compound, system, method, remark, result
the reaction Ru(cymene)(chd)* → Ru(cyclo[CH2CHCHCHCHCH])(cymene)* + H* on Ru(10-11), "chd: 1,3-cyclohexadiene, cymene: p-cymene", RPBE//rev-vdW-DF2, "a lower path, on which other bonds change too, may exist", saddle-point energy with respect to the gaseous reactant 1.08 eV
"methylated amorphous SiO2 (a model of SiOCH), with 2.8 Si-CH3 and 1.4 OH per nm²", "reaction [C2H3O2]* + Ru(cymene)(chd) → [C2H3O2]Ru(cymene)* + chd (Ru(cymene)(chd) = (1,3-cyclohexadiene)(p-cymene)ruthenium) at a full inhibitor layer of acetic acid (bound by AcOH + OH* → C2H3O2* + H2O; 0.7 per nm²), 1.45 nm² cell", optB88-vdW//r2SCAN+rVV10, "not checked against measurements; from a constrained structure, not a true saddle; one patch of a glass that a learned potential made; the constraint may raise the top; the slab may have a lower form; the true top may be higher", E_TS relative to the separated reactants 2.01 eV; activation energy from the adsorbed state 3.07 eV
InGaZnO4 in a low-density amorphous state at 5.53 g/cm³, "O atom (bonded to 2 Ga and 1 Zn; 3.68 Å from the defect) at interstitial H (charge +1; as a hydroxyl; nearest metals Ga at 2.4 Å, Ga at 2.5 Å, In at 2.7 Å, Ga at 2.8 Å and In at 3.5 Å)", LAK on r2SCAN geometries, such values missed their lab check; a learned potential made the glass, oxygen-17 quadrupolar coupling C_Q 4.46 MHz